First-principles data

amorphous SiO2 with 4.1 Si-CH3 per nm², C atom (in C5H8O2; bonded to 3 H and C; one of 2 alike) of reacted acetylacetone (enol) (turned into C6H11O2 (with CH3 from the slab, on Si)), coverage 0.69 per nm² / PBEsol ΔSCF on r2SCAN+rVV10 geometries (remark: not checked against measurements; one small patch, and a learned potential made the glass; other products may be lower) / C 1s BE shift relative to the free Hacac molecule (C bonded to 3 H and C), 2-atom average -1.22 eV